{"formula": "non-crystalline SiO₂ with 4.1 surface OH per nm²", "case": "reaction O-H* + O-SiF3* → (O)2SiF2* + HF (later ligand exchange; following O-H* + SiF4 → O-SiF3* + HF; the grafted Si is bonded to one O of the surface), 1.45 nm² surface cell", "xc": "RPBE//r2SCAN+rVV10", "remark": "r2SCAN+rVV10 missed its lab check on barriers; a higher saddle may lie on the way; one patch of a glass that a learned potential made", "activation barrier [eV]": 1.21, "reverse barrier (from the adsorbed products) [eV]": 0.57}